* orthorhombic Si2 Ti1 in Fddd, Ni in solid solution, chemical potentials bounded by the elemental phases or spontaneous vacancy formation, competing compounds not considered: RPBE on r2SCAN geometries (remark: not checked against measurements) activation energy for interstitial diffusion at equilibrium under Ti-rich conditions, referenced to the most stable site 2.02 eV, activation energy for interstitial diffusion at equilibrium under Si-rich conditions, referenced to the most stable site 1.82 eV
* orthorhombic Ni1 Si1 in Pnma, Ru in solid solution, chemical potentials bounded by the elemental phases or spontaneous vacancy formation, competing compounds not considered: optB86b-vdW on r2SCAN geometries (remark: not checked against measurements) activation energy for interstitial diffusion at equilibrium under Ni-rich conditions, referenced to the most stable site 3.53 eV, activation energy for interstitial diffusion at equilibrium under Si-rich conditions, referenced to the most stable site 4.51 eV